First-principles data

With r2SCAN+rVV10, we obtain for InSn2I5 [I4/mcm, tetragonal] an energy spacing of the two uppermost valence bands of 0.10 eV. Calculations on BaSr3Ca2 [P4/mmm, tetragonal] with r2SCAN meta-GGA yield a V/N of 53.1 Å^3/atom. Calculations on KLiN2H4S2O6 [P2_1, monoclinic] with r2SCAN meta-GGA yield an absolute value of the nuclear quadrupole coupling constant of lithium of 0.029 MHz and a highest nuclear quadrupole resonance frequency of lithium of 0.016 MHz. With r2SCAN+rVV10, we obtain for K2YbCdAs2 [P-4m2, tetragonal] an E_above_hull of 0.0 meV per atom, an atomisation energy per atom of 2.78 eV atom⁻¹, a density ρ of 4.94 g/cm3 and a formation energy per atom including spin-orbit coupling of -0.854 eV atom⁻¹.